r2SCAN ΔSCF on r2SCAN+rVV10 geometries run on aminated monoclinic HfO2(001), with 3.8 bridging NH2 and 3.8 bridging OH per nm², N atom (bonded to 3 H, and to Hf of the surface; donating an H bond to O) of intact adsorbed NH3, coverage 0.95 per nm² (remark: its lab check passed, but had no case like this; the surface is metastable, as it has a lower form) finished: N 1s core-level binding energy (CLBE, from the surface's pre-adsorption vacuum level, aligned to one measured peak) = 405.03 eV
HSE06 ΔSCF on r2SCAN+rVV10 geometries run on α-cristobalite SiO2(101) slab with single (Q3) silanols at a coverage of 4.9 nm⁻², N atom (in C4H13N2O3Si; bonded to 2 C and Si; one of 2 alike) of the adsorbed product of the step O-SiH(NMe2)2* + O3 → O-SiH(NMe2)(NMeCH2-OOOH)* (earlier: SiH(NMe2)3 binds at O-H and loses NMe2 as HNMe2), surface concentration Γ = 0.61 nm⁻² (remark: its lab check passed, but had no case like this; the product may have lower forms) finished: N 1s core-level binding energy (CLBE, from the surface's pre-adsorption vacuum level, aligned to one measured peak) = 404.65 eV
PBEsol ΔSCF on r2SCAN+rVV10 geometries run on bare AlN (10-10) substrate, surface N atom (bonded to 3 Al, and to Si of the adsorbate; 0.1 Å above the adsorbate-free surface's top heavy atom) beside reacted SiH3(NiPr2) (split into C6H16NSi (on Al and N) and H (on Al)), surface concentration Γ = 1.08 nm⁻² (remark: its lab check passed, but had no case like this; other products may be lower) finished: N 1s core-level binding energy (CLBE, from the surface's pre-adsorption vacuum level, aligned to one measured peak) = 402.34 eV, N 1s binding energy shift relative to the substrate peak = 0.99 eV
r2SCAN ΔSCF on r2SCAN+rVV10 geometries run on amorphous Al2O3 with 7.2 OH per nm², N atom (bonded to 2 C and Zr; one of 3 alike) of intact adsorbed Zr(NMe2)4, coverage 0.45 per nm² (remark: its lab check passed, but had no case like this; one small patch, and a learned potential made the glass; the surface is metastable, as it has a lower form; at best metastable, as a reacted form is lower) finished: N 1s core-level binding energy (CLBE, from the surface's pre-adsorption vacuum level, aligned to one measured peak) = 402.90 eV
PBEsol ΔSCF on r2SCAN+rVV10 geometries run on β-Si3N4(0001) with 6.0 NH2 and 6.0 NH per nm², N atom (in a molecule with no bond to the surface; bonded to 2 C and Zr; accepting an H bond from N; one of 4 alike) of intact adsorbed Zr(NEtMe)4, coverage 0.67 per nm² (remark: its lab check passed, but had no case like this) finished: N 1s core-level binding energy (CLBE, from the surface's pre-adsorption vacuum level, aligned to one measured peak) = 402.16 eV, N 1s binding energy shift relative to the substrate peak = 1.61 eV
PBEsol ΔSCF on r2SCAN+rVV10 geometries run on bare TiN (100) substrate, surface N atom (bonded to 5 Ti, and to Zr of the adsorbate; 0.1 Å above the adsorbate-free surface's top heavy atom) beside the adsorbed product of the step Zr(NEtMe)4 → Zr(NEtMe)3* + NEtMe*, surface concentration Γ = 0.86 nm⁻² (remark: its lab check passed, but had no case like this; the product may have lower forms) finished: N 1s BE (vs. EF, one-point calibration to experiment) = 397.64 eV, N 1s binding energy shift relative to the substrate peak = 0.20 eV